{"compound": "zinc-blende BAs", "system": "tin at an interstitial site, in the most stable geometry along its diffusion pathway", "method": "DFT-PBEsol", "remark": "not checked against measurements", "relaxation volume ΔV_rel of the 0 charge state [Å³]": 37.8}
{"compound": "the reaction SiH3N(CH3)2* → N(CH3)2* + SiH3* on Co/Si-terminated CoSi(100) precovered with 3.4 N(CH3)2 per nm²", "system": "1.17 nm² cell", "method": "optB88-vdW//rev-vdW-DF2", "remark": "the same calculation in rev-vdW-DF2 missed its lab check on clean surfaces' barriers; the layer rearranges into a higher form than its reference, and a lower one may exist; it may split as it lands; the barrier may be too high, as the path starts above the reactants' lowest state", "E_a from the adsorbed reactant [eV]": 1.51}
{"compound": "the gas-phase ion-pair formation e⁻ + MgCp(NEt2) → MgCp⁻ + NEt2⁺ (rearranged) + e⁻", "method": "B2GP-PLYP-D3(BJ)//ωB97X-D3(BJ)", "remark": "not checked against measurements", "thermochemical threshold at 0 K [eV]": 7.17}
{"compound": "TaSi₂", "space_group": "P6₂22, hexagonal", "system": "chlorine trapped by the tantalum vacancy, chlorine with 5 Si and 1 Ta in its coordination shell", "method": "DFT (r2SCAN)", "remark": "rough, from a coarse k-mesh", "relaxation volume ΔV_rel [Å³]": 8.0}
{"compound": "TiAl₃", "space_group": "I4/mmm, tetragonal", "system": "interstitial helium diffusion, along the easiest direction in the (001) plane, He gas at 1 bar, solution kept dilute, compounds not allowed to form", "method": "RPBE + harmonic transition-state theory on rescaled r2SCAN geometries and vibrations", "remark": "not checked against measurements", "log₁₀ of the permeability Φ (atoms m⁻¹ s⁻¹) at 100 °C": -39.3, "log₁₀ of the permeability Φ (atoms m⁻¹ s⁻¹) at 400 °C": -14.2, "log₁₀ of the permeability Φ (atoms m⁻¹ s⁻¹) at 800 °C": -2.5}
{"compound": "gas-phase dissociation La(OH)(OiPr)2⁺ → La(OiPr)2 + OH⁺", "method": "ωB97M-V//ωB97X-D3(BJ)", "remark": "not checked against measurements", "energy of dissociation at 0 K [eV]": 10.03}
{"compound": "gadolinium-doped HfO₂ in the polar Pca2_1 phase, Gd on 6.25% of cation sites with compensating V_O on 1.56% of O sites", "system": "+1% biaxial strain relative to the polar phase's (111) plane, lowest-energy orientation for this phase, one Hf₃₀Gd₂O₆₃ SQS cell", "method": "DFT (LDA)", "remark": "not checked against measurements", "pseudocubic short-axis length [Å]": 5.017, "b_pc (a_pc ≤ b_pc ≤ c_pc) [Å]": 5.049, "pseudocubic long-axis length [Å]": 5.216}
{"compound": "AlN", "system": "carbon incorporated on the nitrogen sublattice complexed with hafnium incorporated on the aluminum sublattice, charge +1, spin 1/2, about C3v symmetry, nucleus: Al with 4 N at 1.89 Å, 4.26 Å from the atom with the most spin, mean of 6 alike", "method": "DD-PBE0 on HSE06 geometries", "remark": "the isotropic part lacks core polarization", "isotropic hyperfine parameter a for ²⁷Al [MHz]": 0.01, "²⁷Al dipolar hyperfine coupling b (A_∥ = a_iso + 2b) [MHz]": 0.56}
{"compound": "amorphous Ga2O3", "system": "Ga atom (bonded to 4 O at 1.77 to 1.95 Å), defect-free, quenched sample 7", "method": "DFT (r2SCAN)", "remark": "such values missed their lab check; a learned potential made the glass; the sign means little, as η is near 1", "⁷¹Ga QCC (C_Q) [MHz]": 23.4, "EFG asymmetry parameter η": 1}
{"compound": "zinc-blende GaAs", "space_group": "F-43m", "system": "Sn on Ga's site next to a vacancy of Ga, charge -1, spin 1/2, about C1 symmetry, nucleus: As with 4 Ga at 2.45 to 2.48 Å, 4.07 Å from the atom with the most spin, the lower in isotropic coupling's size of 2 such", "method": "r2SCAN on HSE06 geometries", "remark": "probably depends on the cell's size; sensitive to the k-mesh; the isotropic part lacks core polarization; in a test radical the isotropic part was over 25% off the all-electron value", "⁷⁵As isotropic hfcc [MHz]": 20.7, "⁷⁵As anisotropic hyperfine constant b (A∥ = a + 2b) [MHz]": 14.8}
{"compound": "amorphous InGaZnO4 (cooled at 3 K/ps)", "system": "O atom (of a hydroxyl; neighbours In at 2.14 Å (which has 5 O), In at 2.25 Å (5 O); H at 0.979 Å; 0.98 Å from the defect) at interstitial H (charge +1; as a hydroxyl; nearest metals In at 2.6 Å, In at 2.6 Å, In at 2.6 Å, Zn at 2.7 Å and Zn at 3.0 Å), 1 eV broadening, energy scale calibrated to ZnO's measured peak", "method": "r2SCAN with half a core hole", "remark": "not checked against measurements; a learned potential made the glass", "O K-edge absorption cross section at the 1st of 3 peaks [Mb]": 0.66, "O K-edge absorption cross section at the 2nd of 3 peaks [Mb]": 1.28, "O K-edge absorption cross section at the 3rd of 3 peaks [Mb]": 1.12}
{"compound": "reaction Rh(EtCp)(chd)* → Rh(EtCp)* + chd* on Rh(111) precovered with 7.6 O per nm²", "system": "1.57 nm² cell, chd: 1,3-cyclohexadiene", "method": "optB88-vdW//rev-vdW-DF2", "remark": "the same calculation in rev-vdW-DF2 missed its lab check on clean surfaces' barriers; the layer has a lower arrangement that the search missed; counts from the reactant's rearranged layer; the top may be too high, as its layer is in a higher form than the reactant's; the search may have missed a lower arrangement of the layer; DFT didn't follow the whole path; it binds differently on the clean surface", "transition-state energy relative to that on the clean surface, both referenced to the gas phase [eV]": -1.25}
{"compound": "lone Ta adatom on otherwise adsorbate-free α-Al₂O₃(0001)", "method": "transition-state theory on HSE06//r2SCAN+rVV10 with r2SCAN+rVV10's prefactor", "remark": "the same calculation in r2SCAN+rVV10 missed its lab check on barriers; assumes that the spin changes freely along the path", "hopping rate per path in the easiest direction at 25 °C [s⁻¹]": 4e-10, "hopping rate per path in the easiest direction at 100 °C [s⁻¹]": 1.1e-05, "hopping rate per path in the easiest direction at 250 °C [s⁻¹]": 1.3, "hopping rate per path in the easiest direction at 400 °C [s⁻¹]": 860}
{"compound": "InP", "space_group": "F4̄3m, cubic", "system": "C_In substitutional defect at a 30° Shockley partial with In core, Burgers vector 1/6⟨112⟩, line along ⟨110⟩, glide plane (111), core structure: glide set, with its core atoms paired along the line, one defect per 16.7 Å of line", "method": "DFT (r2SCAN)", "remark": "this method missed its lab check in Si", "segregation energy to the dislocation for charge state 0, sign chosen so that positive means attraction [eV]": 1.50}
{"compound": "clean Ta(110)", "system": "surface Ta atom (bonded to H and 10 Ta, and to C of the adsorbate; level with the adsorbate-free surface's top heavy atom; one of 3 alike) beside reacted GaMe3 (split into CH3Ga (on Ta) and 2 × CH3 (on Ta)), adsorption density 0.81 nm⁻²", "method": "RPBE ΔSCF on r2SCAN+rVV10 geometries", "remark": "its lab check passed, but had no case like this; other products may be lower", "Ta 4f7/2 core-level binding energy (CLBE, Fermi-level reference, aligned to one measured peak) [eV]": 22.03, "Ta 4f7/2 binding energy shift relative to the substrate peak [eV]": 0.46}
{"compound": "parallel bilayer of CdI2-type ZnBr2 on SnSe2 in AbC CaB stacking", "system": "atomic planes listed from the bottom, A/B/C for anions, layers strained to share one in-plane unit cell", "method": "rev-vdW-DF2", "remark": "not checked against measurements", "electrostatic potential offset between vacuum plateaus (top minus bottom) [mV]": 64.9}
{"compound": "γ-InSe (R3m) with As on 2% of the Se sites (3.4×10²⁰ cm⁻³)", "system": "bulk layered crystal, periodic array of neutral dopants, site beside 3 In (in its layer's lower half, along z), at the undoped r2SCAN+rVV10 lattice, site symmetry 3m, no spin-orbit coupling", "method": "r2SCAN on r2SCAN+rVV10 geometries", "remark": "not checked against measurements; another form is close in energy, and other methods may prefer it", "penetration of the Fermi level into the valence band of the impurity-free host with as many holes in a uniform negative background [eV]": 0.239}
{"compound": "the aqueous conversion of [Co(C6H8N3O2)(H2O)3]⁺ (octahedral, quartet, ligand bound by 1 amine N, 1 carboxyl O and 1 ring N, protonated at ring N) to [Co(C6H8N3O2)(H2O)2]⁺ (square pyramidal, quartet, ligand bound by 1 amine N, 1 carboxyl O and 1 ring N, protonated at ring N)", "system": "balanced by liquid water; ligand, in any protonation state: L-histidinate", "method": "PBE0-D3(BJ)/SMD//B3LYP-D4 with no outer waters", "remark": "not checked against measurements", "standard Gibbs energy change (ΔG°, 25 °C) [kJ mol⁻¹]": 9.6}
{"compound": "B out-diffusion at the Al-terminated θ-CuAl₂(001) surface", "system": "B areal density 1.4 nm⁻², from the energetically preferred site 2.15–5 Å below the surface to that in the top 2.15 Å", "method": "RPBE + harmonic transition-state theory on rescaled rev-vdW-DF2 geometries and vibrations", "remark": "not checked against measurements", "base-10 logarithm of the rate constant in s⁻¹ at 200 °C": 7.1, "base-10 logarithm of the rate constant in s⁻¹ at 300 °C": 8.1, "base-10 logarithm of the rate constant in s⁻¹ at 400 °C": 8.9}
{"compound": "Ruddlesden-Popper Sr4Ti3O10 with 4 Ba for Sr in 2 formula units", "system": "lowest arrangement found, stress-free, space group Fmm2, the ideal Ruddlesden-Popper cell's axes a ≤ b, single domain at 0 K and fixed strain", "method": "DFT-PBEsol", "remark": "the same calculation in r2SCAN+rVV10 missed its lab check; functionals disagree on whether it's polar; seems to include a switch that may be irreversible; the cell is polar, so this may be a frozen ferroelectric's response", "relative permittivity ε_r in the b direction from the D–E chord between ±1 MV/cm": 206, "electric-field-induced polarisation at 1 MV/cm along the stiffer of +b and −b [μC cm⁻²]": 8.57, "b-axis energy storage density (ESD) at 1 MV/cm in the stiffer sense [J/cm³]": 3.55, "P_ind along b at 1 MV/cm (softer field polarity) [μC cm⁻²]": 27.82, "dielectric energy density at 1 MV/cm applied in the more easily polarised sense of the b axis [J/cm³]": 3.80}
{"compound": "non-crystalline LaSi₂", "system": "melt-quench model", "method": "LDA on PBEsol geometries", "remark": "a learned potential made the glass", "density of states at the Fermi energy N(E_F) [states/(eV atom)]": 0.47, "E − E(I41/amd crystal) [eV/atom]": 0.256}
{"compound": "Cr on Mo's site beside an adatom of H in free-standing monolayer 2H-MoTe2", "method": "hybrid DFT (HSE06)", "remark": "the same atoms are lower as another defect; a hybrid suits the metal reservoir poorly; not checked against measurements", "formation energy when neutral (from bcc Cr, H2 gas and bcc Mo) [eV]": 1.77}
{"compound": "(001)-(2×1) surface of Ge, clean away from the reaction site", "system": "reaction PHC(CH3)3* → PC(CH3)3* + H* (decomposition of an adsorbed fragment; the group's H moves to a surface Ge atom that is bonded to its site, and its P atom bonds to a surface Ge atom that is bonded to its site) at neighbouring atoms of two dimers in one row (Ge-PHC(CH3)3 and Ge-H), A = 2.56 nm² per surface cell", "method": "transition-state theory on HSE06-D3(BJ)//r2SCAN+rVV10", "remark": "r2SCAN+rVV10 missed its lab check on barriers", "log10 of k in 1/s for the activated step at a temperature of 300 °C": 5.2, "log10 of k in 1/s for the activated step at a temperature of 400 °C": 6.4, "log10 of k in 1/s for the activated step at a temperature of 500 °C": 7.2}
{"compound": "amorphous GaZnO_x (Ga/Zn = 5/1)", "system": "O atom (bonded to 3 Ga at 1.84 to 1.99 Å), defect-free quenched configuration #4", "method": "DFT (r2SCAN)", "remark": "such values missed their lab check; a learned potential made the glass", "¹⁷O C_Q [MHz]": 5.38, "EFG asymmetry parameter η": 0.32}